* Ni2Al3 (space group P-3m1), (10-10) surface, D513 structure, 17.3 Å slab, cut between atomic planes 1.16 Å apart, with Al outermost on one side and Ni and Al on the other, reconstructed in a cell of 6.30 × 6.30 Å at 101°, on the side cut with Al outermost, for the Ni atom 1.05 Å below the outermost atom: r2SCAN Bader effective charge Q -2.79 e, minimum Ni-Al distance 2.29 Å
* MoC (space group P-6m2), (0001) surface, WC-type structure, 16.9 Å slab, with a stepped cut in a cell of 5.82 × 5.82 Å at 60°, on one of the slab's two faces, for the Mo atom 1.27 Å below the outermost atom: r2SCAN Bader effective charge Q 1.03 e, minimum Mo-C distance 2.114 Å
* BeTe (space group F-43m), (111) surface, 19.6 Å slab, with a stepped cut in a cell of 8.01 × 8.01 Å at 60°, on one of the slab's two faces, for the outermost Be atom: r2SCAN (remark: may depend on the slab's thickness) QTAIM charge (lower of the 2 different values it takes) 1.50 e, Bader partial charge QB (max. of 2 distinct values) 1.53 e, minimum Be-Te distance 2.324 Å, nearest-neighbor Be-Be distance 2.081 Å
* TiGe2 (space group Fddd), (001) surface, C54 structure, axes b < a < c, 17.5 Å slab, cut between atomic planes 2.19 Å apart, with Ti and Ge outermost on both sides, reconstructed in a cell of 5.04 × 8.63 Å, for the Ti atom 0.74 Å below the outermost atom: r2SCAN (remark: the slab may have begun to change phase, so it may depend on the thickness) Bader effective charge Q 1.22 e, minimum Ti-Ge distance 2.557 Å
* InAs (space group F-43m), (111) surface, 21.2 Å slab, with a stepped cut in a cell of 8.64 × 8.64 Å at 60°, on one of the slab's two faces, for the As atom 1.36 Å below the outermost atom: r2SCAN (remark: may depend on the slab's thickness) Bader effective charge Q -0.81 e, minimum As-In distance 2.683 Å
* BaTiO3 (space group P4mm), (110) surface, tetragonal perovskite structure, 16.8 Å slab, a cut that shares one atomic plane's atoms between the two sides, with O outermost on both sides, reconstructed in a cell of 6.96 × 6.96 Å at 107°, for the Ba atom 0.91 Å below the outermost atom: r2SCAN (remark: in r2SCAN the structure is unstable, or nearly so, even before it's strained; may depend on the slab's thickness) Bader effective charge Q 1.61 e, minimum Ba-O distance 2.577 Å
* MgO (space group Fm-3m), (111) surface, 17.0 Å slab, with a stepped cut in a cell of 5.93 × 5.93 Å at 60°, on one of the slab's two faces, for the Mg atom 1.15 Å below the outermost atom: r2SCAN (remark: may depend on the slab's thickness) Bader effective charge Q 1.64 e, minimum Mg-O distance 1.917 Å
* NiSi2 (space group Fm-3m), (100) surface, fluorite-type structure, 16.2 Å slab, with a stepped cut in a cell of 5.38 × 5.38 Å, for the Si atom 0.89 Å below the outermost atom: r2SCAN Bader effective charge Q 0.30 e, minimum Si-Ni distance 2.218 Å
* NiSi (space group Pnma), (100) surface, MnP-type structure, axes b < a < c, 15.3 Å slab, with a stepped cut in a cell of 6.49 × 6.49 Å at 118°, on one of the slab's two faces, for the Ni atom 0.44 Å below the outermost atom: r2SCAN (remark: may depend on the slab's thickness) Bader effective charge Q -0.31 e, minimum Ni-Si distance 2.238 Å
* a single Mo adatom on W(110) with Sb in a quarter of its top layer: r2SCAN+rVV10 (remark: the added element's arrangement is assumed) Bader charge at the transition state for the most favourable hop 0.11 e, absolute value of the Hirshfeld-projected spin moment on the adatom, easiest-hop TS 0.51 μB
* BN (space group F-43m), (110) surface, 19.1 Å slab, cut between atomic planes 1.28 Å apart, with B and N outermost on both sides, reconstructed in a cell of 2.55 × 7.22 Å, for the B atom 0.09 Å below the outermost atom: r2SCAN Bader effective charge Q 2.27 e, minimum B-N distance 1.456 Å
* SrO (space group Fm-3m), (110) surface, 16.4 Å slab, with a stepped cut in a cell of 5.16 × 7.30 Å, for the Sr atom 1.69 Å below the outermost atom: r2SCAN Bader effective charge Q 1.52 e, minimum Sr-O distance 2.384 Å